DFT results

We ran PBEsol on BVO4 (space group I-4) (+1.6% uniaxial strain along [110]) and found that its lowest optical phonon at the zone centre (negative if imaginary) is 63.58 cm⁻¹, its mean electronic relative permittivity is 3.527 and its long-wavelength refractive index (mean over directions) is 1.878. We ran EAM (force field) on AuCu2Pt (space group F-43m, no. 216) and found that its lowest optical phonon at the zone centre (negative if imaginary) is 120.2 cm⁻¹. When SrCaHf2O6 (space group P4mm, no. 99) is calculated with MACE-MPA-0+D3(BJ) (machine-learned potential), the lowest optical phonon at the zone centre (negative if imaginary) is -66.49 cm⁻¹. When Nb2C (space group P-3m1) (-1% biaxial strain in the (0001) plane) is calculated with PBE, the lowest optical phonon at the zone centre (negative if imaginary) is 150.5 cm⁻¹. When WMoS4 (space group P-6m2, no. 187) (+1.2% uniaxial strain along [0001]) is calculated with PBE+D3(BJ), the lowest optical phonon at the zone centre (negative if imaginary) is 30.03 cm⁻¹ and the mean electronic relative permittivity is 11.92. We ran PET-MAD-S 1.6 (machine-learned potential) on TiRuIrAl (space group P4mm, no. 99) (-1.5% uniaxial strain along [001]) and found that its lowest optical phonon at the zone centre (negative if imaginary) is 130.7 cm⁻¹. We ran PBEsol on delafossite YCuO2 (space group R-3m, no. 166) (+1% uniaxial strain along [0001]) and found that its lowest optical phonon at the zone centre (negative if imaginary) is 123.9 cm⁻¹, its mean electronic relative permittivity is 5.020, its long-wavelength refractive index (mean over directions) is 2.240 and its birefringence (extraordinary less ordinary index) is -0.129. When a sheet of Bi2Te3 (-0.5% biaxial strain in its plane) is calculated with PET-OMat-S+D3(BJ) (machine-learned potential), the lowest optical phonon at the zone centre (negative if imaginary) is 35.76 cm⁻¹. We ran SevenNet-l3i5 (machine-learned potential) on Al3As2Sb (space group P3m1) and found that its lowest optical phonon at the zone centre (negative if imaginary) is 56.80 cm⁻¹. We ran LDA on Al2NP (space group P3m1, no. 156) (at 10 GPa) and found that its lowest optical phonon at the zone centre (negative if imaginary) is 136.2 cm⁻¹. When Au3Bi (space group Fm-3m, no. 225) is calculated with r²SCAN, the lowest optical phonon at the zone centre (negative if imaginary) is 30.86 cm⁻¹. We ran MACE-MPA-0 (machine-learned potential) on Zr2TiN (space group P6_3/mmc, no. 194) and found that its lowest optical phonon at the zone centre (negative if imaginary) is 21.69 cm⁻¹. When FeIr3 (space group Pm-3m, no. 221) is calculated with PET-OMat-S (machine-learned potential) (remark: not the ground state), the lowest optical phonon at the zone centre (negative if imaginary) is 102.5 cm⁻¹. We ran PET-OMat-S (machine-learned potential) on Fe2SeS (space group P-6m2, no. 187) (on the lattice of Ti2SeS) and found that its lowest optical phonon at the zone centre (negative if imaginary) is 93.59 cm⁻¹. We ran PET-MAD-S 1.6 (machine-learned potential) on GeBiGaSe4 (space group I-4m2, no. 119) and found that its lowest optical phonon at the zone centre (negative if imaginary) is -136.2 cm⁻¹. When sodium zinc antimonide (space group P4/nmm, no. 129) is calculated with PET-OMAD-S (machine-learned potential), the lowest optical phonon at the zone centre (negative if imaginary) is 31.15 cm⁻¹. We ran PBEsol on rock-salt hafnium nitride (space group Fm-3m, no. 225) (-0.5% biaxial strain in the (001) plane) and found that its lowest optical phonon at the zone centre (negative if imaginary) is 506.0 cm⁻¹. We ran MACE-MPA-0 (machine-learned potential) on Hf2Zr3Se10 (space group R-3m, no. 166) and found that its lowest optical phonon at the zone centre (negative if imaginary) is 28.69 cm⁻¹. We ran PBEsol on In3P2As (space group P3m1, no. 156) and found that its lowest optical phonon at the zone centre (negative if imaginary) is 41.68 cm⁻¹. When Hf2GeO6 (space group Immm, no. 71) is calculated with SevenNet-l3i5 (machine-learned potential), the lowest optical phonon at the zone centre (negative if imaginary) is -240.2 cm⁻¹. We ran PBE on KLi2PS4 (space group I-42m, no. 121) and found that its lowest optical phonon at the zone centre (negative if imaginary) is 83.02 cm⁻¹, its mean electronic relative permittivity is 4.038, its long-wavelength refractive index (mean over directions) is 2.010 and its birefringence (extraordinary less ordinary index) is 0.008. We ran PBE on YbMg2Bi2 (space group P-3m1, no. 164) (+2.4% biaxial strain in the (0001) plane) and found that its lowest optical phonon at the zone centre (negative if imaginary) is 53.24 cm⁻¹. We ran PBE on ScTaN2F2 (space group P-4m2, no. 115) and found that its lowest optical phonon at the zone centre (negative if imaginary) is -26.54 cm⁻¹. When alpha-quartz silica (+2.4% biaxial strain in the (0001) plane, other dimensions held) is calculated with PBEsol, the lowest optical phonon at the zone centre (negative if imaginary) is 101.6 cm⁻¹, the mean electronic relative permittivity is 2.416, the long-wavelength refractive index (mean over directions) is 1.554 and the birefringence (extraordinary less ordinary index) is 0.002. Experimentally, unstrained SiO2 (quartz (amethyst), P3121) has a size of the birefringence of 0.009 (single crystal). Experimentally, unstrained SiO2 (quartz, P3121) has a refractive index of 1.552 (single crystal, at 515 nm). Experimentally, unstrained SiO2 (α-quartz, P3121) has an electronic permittivity of 2.4. When Ta3Mo3N4 (space group P4mm, no. 99) (-0.5% uniaxial strain along [110]) is calculated with PBE, the lowest optical phonon at the zone centre (negative if imaginary) is 74.01 cm⁻¹. We ran r²SCAN on TaNb2C3 (space group Immm, no. 71) (+2% biaxial strain in the (001) plane) and found that its lowest optical phonon at the zone centre (negative if imaginary) is 120.1 cm⁻¹. When SiC3O8 (space group C2, no. 5) is calculated with SevenNet-l3i5 (machine-learned potential), the lowest optical phonon at the zone centre (negative if imaginary) is 86.02 cm⁻¹. We ran PBE on InAlO3 (space group R32, no. 155) and found that its lowest optical phonon at the zone centre (negative if imaginary) is 142.8 cm⁻¹, its mean electronic relative permittivity is 4.165, its long-wavelength refractive index (mean over directions) is 2.041 and its birefringence (extraordinary less ordinary index) is -0.077. We ran PBEsol on a nanosheet of zirconium disulfide (+2.4% uniaxial strain in its plane, at right angles to a shortest lattice vector) and found that its lowest optical phonon at the zone centre (negative if imaginary) is 150.7 cm⁻¹. When Ga2AlAs3 (space group Imm2, no. 44) is calculated with revPBE, the lowest optical phonon at the zone centre (negative if imaginary) is 74.55 cm⁻¹. When BaZrO3 (space group I4/mcm) (-0.5% uniaxial strain along [001]) is calculated with rigid-ion Morse (force field) (remark: doubtful: the result may have an error that comes from the set-up or the analysis), the lowest optical phonon at the zone centre (negative if imaginary) is 135.3 cm⁻¹. We ran PET-MAD-S 1.6+D3(BJ) (machine-learned potential) on rhombohedral GaLaO3 (space group R-3c, no. 167) (-1.2% biaxial strain in the (0001) plane) and found that its lowest optical phonon at the zone centre (negative if imaginary) is -57.19 cm⁻¹.